DFT results

Crystal, Space group, System, Theory, Result
Ni Σ5(100) twist with two S, -, -, our DFT code (PBE), excess energy per unit grain boundary area -0.582 J m⁻²; average segregation energy -1.63 eV per solute; strengthening/embrittling energy (positive if embrittling) 1.68 eV per solute
NiO/MgO/Ag(100), -, -, VASP (PBE+U), work function 3.70 eV; ordering energy ΔE 46.9 meV; work per unit area to separate the interface into two free surfaces 0.357 J m⁻²
KLu₂AgS₄, "R3m, no. 160", -, "r2SCAN, averaged at 300 K", ⟨mh*⟩ 0.99 m₀
Sc2Al6H, Imm2, -, DFT-r2SCAN, net magnetization 0.00 μB per atom
YIr4B4, P42/n, -, DFT-r2SCAN, crystal density 13.07 g cm⁻³; ΔE vs. competing phases -16 meV/atom; cohesive energy (E_coh) 7.00 eV per atom; DOS at the Fermi level 0.24 per eV per atom
rock-salt YO, -, -, r2SCAN+rVV10, atomic volume 13.7 Å^3/atom
HfNbSe, "P4/nmm, no. 129", (001)-oriented surface, r2SCAN+rVV10, electron work function 4.15 eV
TlCuRh₂Se₄, "R3m, no. 160", -, r2SCAN+rVV10, crystal density 8.01 g cm⁻³; ΔE vs. competing phases 60 meV/atom; cohesive energy (E_coh) 4.01 eV per atom